* InAlN2 (space group Pna21): DFT-r2SCAN high-frequency dielectric constant 5.49, ionic contribution to the dielectric constant 4.71, n 2.34, refractive index anisotropy (Δn) 0.067, sub-bandgap reflectance 0.161, electronic polarizability volume 7.28 Å³ per formula unit